First-principles data

We ran r2SCAN with HSE06's shift on amorphous Si59Zr19B16P6 oxide (remark: a learned potential made the glass) and found that its computed Eg (Tauc) is 6.07 eV and its refractive index at 633 nm is 1.586.
When amorphous In₀.₄₄Hf₀.₃Zn₀.₂₆O₁.₅₂ is calculated with r2SCAN with HSE06's shift (remark: a learned potential made the glass), the refractive index at 633 nm is 2.084.
We ran r2SCAN+rVV10 on amorphous Ge20Sb19Se33Te28 (remark: a learned potential made the glass) and found that its volumetric mass density is 5.157 g/cm³, its Young's modulus (Y) is 19.6 GPa, its mean coordination number ⟨r⟩ is 2.66, its average bond length is 2.620 angstrom and its formation energy per atom (E_form) is -0.0891 eV atom⁻¹.
When amorphous Si₀.₂₇Ta₀.₂₇Zr₀.₂₄Ti₀.₂₂O₂.₁₃ is calculated with DFT (r2SCAN) (remark: a learned potential made the glass), the static dielectric constant is 13.8.
We ran r2SCAN+rVV10 on amorphous In₀.₅₅Ga₀.₂₅Si₀.₂O₁.₆ (remark: a learned potential made the glass) and found that its volumetric mass density is 5.547 g/cm³, its Young's modulus (Y) is 101 GPa, its average cation CN is 5.04, its average bond length is 2.012 angstrom and its formation energy per atom (E_form) is -2.10 eV atom⁻¹.
We ran r2SCAN with HSE06's shift on amorphous Ge₀.₂₈S₀.₇₂ (remark: a learned potential made the glass; this method failed a lab check: Tauc gap, between like materials) and found that its computed Eg (Tauc) is 2.28 eV.
When amorphous Mg46Si42La12 oxide is calculated with hybrid DFT (HSE06) (remark: a learned potential made the glass), the computed Eg including tail states is 5.53 eV.
When amorphous hafnium magnesium strontium oxynitride (Mg/(Hf+Mg+Sr) = 0.38, Sr/(Hf+Mg+Sr) = 0.08, N/(N+O) = 0.06) is calculated with DFT (r2SCAN) (remark: a learned potential made the glass), the static dielectric constant is 17.4.
We ran r2SCAN with HSE06's shift on amorphous Si37Ge10Te53 (remark: a learned potential made the glass) and found that its refractive index at 1550 nm is 3.231.
When amorphous Ge₀.₂₃P₀.₀₇Se₀.₃₉S₀.₃₁ is calculated with r2SCAN+rVV10 (remark: a learned potential made the glass), the volumetric mass density is 3.408 g/cm³, the Young's modulus (Y) is 13.6 GPa, the mean coordination number ⟨r⟩ is 2.53, the average bond length is 2.291 angstrom and the formation energy per atom (E_form) is -0.174 eV atom⁻¹.
We ran r2SCAN+rVV10 on amorphous Ti₀.₄Nb₀.₁₁Bi₀.₀₈Te₀.₄₁O₂.₀₂ (remark: a learned potential made the glass) and found that its volumetric mass density is 5.048 g/cm³, its Young's modulus (Y) is 64.0 GPa, its average cation CN is 4.91, its average bond length is 1.979 angstrom and its formation energy per atom (E_form) is -2.22 eV atom⁻¹.
We ran r2SCAN with HSE06's shift on amorphous Al₀.₅Nb₀.₃₅Ti₀.₁₅O₁.₉₃ (remark: a learned potential made the glass) and found that its computed Eg (Tauc) is 4.24 eV and its refractive index at 633 nm is 2.014.
We ran DFT (r2SCAN) on amorphous Hf₀.₆₈Y₀.₃₂O₁.₈₄ (remark: a learned potential made the glass) and found that its static dielectric constant is 18.4.
We ran r2SCAN with HSE06's shift on amorphous Sn57Ga33Zn10 oxide (remark: a learned potential made the glass) and found that its refractive index at 633 nm is 2.026.
We ran r2SCAN with HSE06's shift on amorphous Ga₀.₂₄As₀.₃₄Se₀.₄₂ (remark: a learned potential made the glass) and found that its refractive index at 1550 nm is 2.953.
When amorphous Ge₀.₄₂As₀.₂₂S₀.₃₆ is calculated with r2SCAN+rVV10 (remark: a learned potential made the glass), the volumetric mass density is 4.089 g/cm³, the Young's modulus (Y) is 39.2 GPa, the mean coordination number ⟨r⟩ is 3.04, the average bond length is 2.390 angstrom and the formation energy per atom (E_form) is -0.0878 eV atom⁻¹.
When amorphous Hf₀.₅₇Zr₀.₃₃Al₀.₁O₁.₉₅ is calculated with DFT (r2SCAN) (remark: a learned potential made the glass), the static dielectric constant is 19.5.
We ran DFT (r2SCAN) on amorphous Sn56In27Si12Hf5 oxide (remark: a learned potential made the glass) and found that its static dielectric constant is 14.7.
When amorphous Si₀.₅₃Y₀.₃La₀.₁₇O₁.₇₇ is calculated with DFT (r2SCAN) (remark: a learned potential made the glass), the static dielectric constant is 11.4.
When amorphous Al₀.₆₃Zr₀.₂₂Ti₀.₁₅O₁.₆₉ is calculated with r2SCAN+rVV10 (remark: a learned potential made the glass), the volumetric mass density is 3.955 g/cm³, the Young's modulus (Y) is 153 GPa, the average cation CN is 5.33, the average bond length is 1.924 angstrom and the formation energy per atom (E_form) is -3.33 eV atom⁻¹.
We ran r2SCAN with HSE06's shift on amorphous Ge₀.₁₈Sb₀.₂₆S₀.₅₆ (remark: a learned potential made the glass) and found that its refractive index at 1550 nm is 2.732.
We ran DFT (r2SCAN) on amorphous Al₀.₆₂Y₀.₃₈O₁.₅ (remark: a learned potential made the glass) and found that its static dielectric constant is 14.0.
We ran DFT (r2SCAN) on amorphous Si50Nb34Ti16 oxide (remark: a learned potential made the glass) and found that its static dielectric constant is 9.90.
When amorphous Si₃H₂ (1.896 g/cm3) is calculated with DFT (r2SCAN) (remark: a learned potential made the glass), the static dielectric constant is 9.65.
When amorphous Ge₀.₅₉Zr₀.₃₄Ba₀.₀₇O₁.₉₃ is calculated with DFT (r2SCAN) (remark: a learned potential made the glass), the static dielectric constant is 11.0.
We ran DFT (r2SCAN) on amorphous Si67B17Li16 oxide (remark: a learned potential made the glass) and found that its static dielectric constant is 4.50.
We ran a learned potential on amorphous Si₀.₈Ta₀.₂O₂.₁ and found that its volumetric mass density is 3.171 g/cm³, its atomic density is 64.11 atoms/nm³ and its average cation coordination is 4.224.
We ran r2SCAN+rVV10 on amorphous Hf61La39 oxynitride with 39% N (remark: a learned potential made the glass) and found that its volumetric mass density is 8.242 g/cm³, its Young's modulus (Y) is 111 GPa, its average cation CN is 6.02, its average bond length is 2.299 angstrom and its formation energy per atom (E_form) is -2.90 eV atom⁻¹.
When amorphous Ta79Hf21 oxide is calculated with DFT (r2SCAN) (remark: a learned potential made the glass), the static dielectric constant is 17.3.
We ran r2SCAN with HSE06's shift on amorphous La₀.₈₂Zr₀.₁₈O₁.₅₉ (remark: a learned potential made the glass) and found that its computed Eg (Tauc) is 4.97 eV and its refractive index at 633 nm is 2.096.
When amorphous indium gallium oxide (Ga/(In+Ga) = 0.24) is calculated with r2SCAN with HSE06's shift (remark: a learned potential made the glass), the refractive index at 633 nm is 2.093.
When amorphous Al₀.₄Hf₀.₃₃Sc₀.₂₇O₁.₆₆ is calculated with DFT (r2SCAN) (remark: a learned potential made the glass), the static dielectric constant is 15.8.